DFT results

| Crystal | Case | Method | Remark | Thermochemical threshold energy at 0 K [eV] |
|---|---|---|---|---|
| gas-phase dissociative ionization e⁻ + GeH3(tBu) → GeH3 + tBu⁺ + 2 e⁻ | - | CCSD(T)//ωB97X-D3(BJ) | not checked against measurements | 9.84 |
| gas-phase dissociative electron attachment e⁻ + SiCl3(Me-amd) → SiCl2(Me-amd)⁻ (rearranged) + Cl | Me-amd: N,N'-dimethylacetamidinato | ωB97M-V//ωB97X-D3(BJ) | not checked against measurements | 2.44 |
| electron-impact dissociative attachment of OAc gas forming CH$_3$CO and O⁻ | parent molecule: the neutral radical of the acetato ligand | r2SCAN-D4//ωB97X-D3(BJ) | not checked against measurements | 3.23 |
| gas-phase dissociative electron attachment e⁻ + GaCl2(StBu) → GaCl(StBu) + Cl⁻ | - | PBE0-D3(BJ)//ωB97X-D3(BJ) | not checked against measurements | 0.63 |
| gas-phase dissociative electron attachment e⁻ + SiMe(NH2) → Si(NH2)⁻ + CH3 | - | CCSD(T)//ωB97X-D3(BJ) | not checked against measurements; a ground state's spin is unsure | 3.06 |
| gas-phase ion-pair dissociation e⁻ + SnOF → SnO⁺ + F⁻ + e⁻ | - | PBE0-D3(BJ)//ωB97X-D3(BJ) | not checked against measurements | 9.28 |
| EI fragmentation of gaseous Hf(NH$_2$) to Hf⁺ (Hf(NH$_2$) + e⁻ → Hf⁺ + NH$_2$ + 2e⁻) | - | r2SCAN-D4//ωB97X-D3(BJ) | not checked against measurements; an atom's spin-orbit lowering may be too small | 10.89 |
| dissociative electron ionisation of an isolated GaBr$_3$(CO) molecule giving neutral GaBr$_2$(CO), Br⁺ and 2 outgoing electrons | - | r2SCAN-D4//ωB97X-D3(BJ) | not checked against measurements | 15.43 |
| the gas-phase dissociative electron attachment e⁻ + Ir(OH)2 → Ir(OH) + OH⁻ | - | CCSD(T)//ωB97X-D3(BJ) | not checked against measurements; a ground state's spin is unsure | 2.23 |
| dissociative electron capture by BaCl to give Ba + Cl⁻ in the gas phase | - | CCSD(T)//ωB97X-D3(BJ) | not checked against measurements | 1.01 |
| gas-phase dissociative electron attachment e⁻ + BMe2(NH2) → BMe(NH2) + CH3⁻ | - | PBE0-D3(BJ)//ωB97X-D3(BJ) | not checked against measurements | 4.37 |
| the gas-phase dissociative ionization e⁻ + BBr3(NCMe) → BBr2(NCMe) + Br⁺ + 2 e⁻ | NCMe: acetonitrile | CCSD(T)//ωB97X-D3(BJ) | not checked against measurements | 14.68 |
| the gas-phase dissociative ionization e⁻ + LuOCl → LuCl + O⁺ + 2 e⁻ | - | r2SCAN-D4//ωB97X-D3(BJ) | not checked against measurements | 19.81 |
| electron-impact dissociative attachment of VF$_3$ gas forming VF$_2$ and F⁻ | - | ωB97M-V//ωB97X-D3(BJ) | not checked against measurements | 1.80 |
| gas-phase ion-pair formation e⁻ + IrCp(thf) → IrCp⁻ + THF⁺ + e⁻ | thf: tetrahydrofuran | r2SCAN-D4//ωB97X-D3(BJ) | not checked against measurements; a ground state's spin is unsure | 8.95 |
| gas-phase dissociative ionization e⁻ + MoCl2(NMe2) → MoCl2 + NMe2⁺ + 2 e⁻ | - | PBE0-D3(BJ)//ωB97X-D3(BJ) | not checked against measurements; a ground state's spin is unsure; the ion is taken intact, though it has a lower isomer | 12.01 |
| the gas-phase dissociative ionization e⁻ + CCl2Br2 → CClBr2 + Cl⁺ + 2 e⁻ | - | B2GP-PLYP-D3(BJ)//ωB97X-D3(BJ) | this method's mean absolute error is over its lab check's limit | 15.71 |
| gas-phase dissociative ionization e⁻ + AuMe → Au⁺ + CH3 + 2 e⁻ | - | PBE0-D3(BJ)//ωB97X-D3(BJ) | not checked against measurements | 11.85 |
| gas-phase dissociative ionization e⁻ + SiH2(OMe2) → SiH(OMe2)⁺ + H + 2 e⁻ | - | CCSD(T)//ωB97X-D3(BJ) | not checked against measurements | 9.19 |
| gas-phase dissociative electron attachment e⁻ + ZnMe2(SMe2) → ZnMe(SMe2) + CH3⁻ | - | PBE0-D3(BJ)//ωB97X-D3(BJ) | not checked against measurements | 3.12 |
| dissociative electron ionisation of an isolated PbOF$_2$ molecule giving neutral PbOF, F⁺ and 2 outgoing electrons | - | CCSD(T)//ωB97X-D3(BJ) | not checked against measurements | 19.71 |
| gas-phase dissociative electron attachment e⁻ + Ta(NtBu)Br → TaBr⁻ + NtBu | - | r2SCAN-D4//ωB97X-D3(BJ) | not checked against measurements; a ground state's spin is unsure | 4.77 |
| gas-phase ion-pair formation e⁻ + GaMe(NEt2) → GaMe⁺ + NEt2⁻ + e⁻ | - | ωB97M-V//ωB97X-D3(BJ) | not checked against measurements | 8.58 |
| dissociative electron ionisation of an isolated HfF$_2$Cl$_2$ molecule giving neutral HfFCl$_2$, F⁺ and 2 outgoing electrons | - | ωB97M-V//ωB97X-D3(BJ) | not checked against measurements | 24.31 |
| the gas-phase dissociative ionization e⁻ + Al(EtCp)Me → AlMe + EtCp⁺ + 2 e⁻ | - | PBE0-D3(BJ)//ωB97X-D3(BJ) | not checked against measurements; a ground state's spin is unsure | 9.90 |
| gas-phase dissociative electron attachment e⁻ + PH2(SiMe3) → PH2 + SiMe3⁻ | - | r2SCAN-D4//ωB97X-D3(BJ) | not checked against measurements | 2.33 |
| the gas-phase dissociative electron attachment e⁻ + PH2(OMe) → PH(OMe) + H⁻ | - | B2GP-PLYP-D3(BJ)//ωB97X-D3(BJ) | not checked against measurements | 2.69 |
| gas-phase dissociative ionization e⁻ + MoCp(NH2)2 → MoCp(NH2)⁺ + NH2 + 2 e⁻ | - | B2GP-PLYP-D3(BJ)//ωB97X-D3(BJ) | not checked against measurements; a ground state's spin is unsure | 9.11 |
| dissociative electron ionisation of an isolated Hf(O)H$_2$ molecule giving neutral Hf(O)H, H⁺ and 2 outgoing electrons | - | r2SCAN-D4//ωB97X-D3(BJ) | not checked against measurements | 16.51 |
| the gas-phase dissociative electron attachment e⁻ + Si(CF3)F → Si(CF3)⁻ + F | - | B2GP-PLYP-D3(BJ)//ωB97X-D3(BJ) | not checked against measurements | 4.38 |
| the gas-phase dissociative ionization e⁻ + Ta(NtBu)Br2 → Ta(NtBu)Br + Br⁺ + 2 e⁻ | - | r2SCAN-D4//ωB97X-D3(BJ) | not checked against measurements; a ground state's spin is unsure | 16.60 |
| the gas-phase ion-pair formation e⁻ + SiF2(OH)2 → SiF(OH)2⁺ + F⁻ + e⁻ | - | ωB97M-V//ωB97X-D3(BJ) | not checked against measurements | 11.04 |